{"compound": "unsupported 16-cation-layer (101) slab cleaved from ferroelectric o-Hf₀.₅Zr₀.₅O₂ (Pca21)", "system": "polar axis along c, alternating Hf and Zr planes, clean surfaces", "method": "r2SCAN+rVV10", "remark": "not checked against measurements; it may have no barrier to the lower form; only metastable", "mean nearest-neighbor cation–anion distance in cation layer 7 from the polarization's positive face [Å]": 2.127, "mean nearest-neighbor cation–anion distance in cation layer 8 from the polarization's positive face [Å]": 2.127, "mean nearest-neighbor cation–anion distance in cation layer 9 from the polarization's positive face [Å]": 2.127, "mean nearest-neighbor cation–anion distance in cation layer 10 from the polarization's positive face [Å]": 2.127, "mean nearest-neighbor cation–anion distance in cation layer 11 from the polarization's positive face [Å]": 2.127, "mean nearest-neighbor cation–anion distance in cation layer 12 from the polarization's positive face [Å]": 2.125}
{"compound": "a free-standing (011) film of 12 cation layers cut from polar orthorhombic (Pca21) ZrO2", "system": "polar axis c, bare, faces named by its polarization as cut", "method": "r2SCAN+rVV10", "remark": "not checked against measurements; the film left that phase as it relaxed, and what it became depends on the search", "mean nearest-neighbor cation–anion distance in cation layer 7 from the polarization's positive face [Å]": 2.131, "mean nearest-neighbor cation–anion distance in cation layer 8 from the polarization's positive face [Å]": 2.128, "mean nearest-neighbor cation–anion distance in cation layer 9 from the polarization's positive face [Å]": 2.135, "mean nearest-neighbor cation–anion distance in cation layer 10 from the polarization's positive face [Å]": 2.123, "mean nearest-neighbor cation–anion distance in cation layer 11 from the polarization's positive face [Å]": 2.145, "mean nearest-neighbor cation–anion distance in cation layer 12 from the polarization's positive face [Å]": 2.117}
{"compound": "a free-standing (011) film of 8 cation layers cut from polar orthorhombic (Pca21) HfO2", "system": "polar axis c, with 1 H2O taken up on each face per 37 Å² cell", "method": "r2SCAN+rVV10", "remark": "not checked against measurements", "mean nearest-neighbor cation–anion distance in cation layer 7 from the polarization's positive face [Å]": 2.122, "mean nearest-neighbor cation–anion distance in cation layer 8 from the polarization's positive face [Å]": 2.087}